We ran r2SCAN on TaInO4 [Pnc2, orthorhombic] and found that its m_e* along a is 0.78 m_e, its electron mass parallel to the c-axis is 1.5 m_e and its effective electron mass in the b direction is 2.4 m_e.

We ran r2SCAN on Al2S3 [C2/m] and found that its m_e* at 3° from the (100) plane normal is 0.35 m_e, its effective mass of electrons at an angle of 3° to the crystallographic c axis is 0.93 m_e and its effective electron mass in the b direction is 1.1 m_e.

We ran r2SCAN on MgAgPO4 [P-1, triclinic] and found that its electron effective mass at 14° from the b axis is 0.48 m_e, its electron effective mass at 13° from the normal to the ab plane is 0.66 m_e and its conduction-band effective mass at 11° from the a axis is 0.71 m_e.

When NbEu3O7 [P-1, triclinic] is calculated with r2SCAN, the effective mass of electrons at an angle of 6° to the crystallographic c axis is 33 m_e and the effective electron mass at 20° to the [1−10] direction is 42 m_e.

We ran r2SCAN on Ta2Bi2SrO9 [Aea2, orthorhombic] and found that its electron mass parallel to the c-axis is 0.33 m_e and its m_e* along a is 0.35 m_e.

When FeNi4Li3O8 [P-1, triclinic] is calculated with r2SCAN+U, the electron effective mass at 14° from the b axis is 1.6 m_e, the effective electron mass at 21° to the [10−1] direction is 2.5 m_e and the electron effective mass at 17° from the normal to the ab plane is 3.6 m_e.

When Ra2BiCmO6 [C2/m, monoclinic] is calculated with r2SCAN, the conduction-band effective mass along the bc-plane normal is 0.27 m_e, the effective electron mass in the b direction is 0.30 m_e and the electron mass parallel to the c-axis is 0.30 m_e.

When Sr2MgB2O6 [C2/m, monoclinic] is calculated with r2SCAN, the electron effective mass at 11° from the normal to the ab plane is 0.44 m_e, the effective electron mass in the b direction is 0.95 m_e and the conduction-band effective mass at 11° from the a axis is 0.96 m_e.

We ran r2SCAN on ScAgSrS3 [P21/m, monoclinic] and found that its effective electron mass in the b direction is 0.43 m_e, its conduction-band effective mass at 6° from the a axis is 0.45 m_e and its electron effective mass at 6° from the normal to the ab plane is 2.2 m_e.

We ran r2SCAN+rVV10 on CsCrP2Se7 [C2] and found that its m_e* at 7° from the (100) plane normal is 0.66 m_e, its effective electron mass in the b direction is 1.1 m_e and its effective mass of electrons at an angle of 7° to the crystallographic c axis is 4.7 m_e.

We ran r2SCAN on U3Cu2Se7 [P63, hexagonal] and found that its effective mass of electrons in the (001) plane is 8.8 m_e and its electron mass parallel to the c-axis is 5.9 m_e.

We ran r2SCAN+rVV10 on C8H10Ag2N6O4S [C2/c, monoclinic] and found that its effective electron mass at 7° to the [101] direction is 2.8 m_e, its effective electron mass in the b direction is 8.9 m_e and its effective electron mass at 19° to the [10−1] direction is 26 m_e.

When TiFeNaS3 [P21/m, monoclinic] is calculated with r2SCAN, the effective electron mass in the b direction is 0.48 m_e and the m_e* along a is 2.1 m_e.

We ran r2SCAN+rVV10 on PbSeBr6 [R-3] and found that its effective mass of electrons in the (001) plane is 0.62 m_e and its electron mass parallel to the c-axis is 0.91 m_e.

We ran r2SCAN+rVV10 on C14H12O5 [P-1, triclinic] and found that its effective electron mass at 13° to the [011] direction is 6.3 m_e, its effective electron mass at 17° to the [11−1] direction is 12 m_e and its effective electron mass at 18° to the [1−11] direction is 16 m_e.

When AlInBa2O5 [Imma, orthorhombic] is calculated with r2SCAN, the electron mass parallel to the c-axis is 0.30 m_e, the m_e* along a is 0.32 m_e and the effective electron mass in the b direction is 0.33 m_e.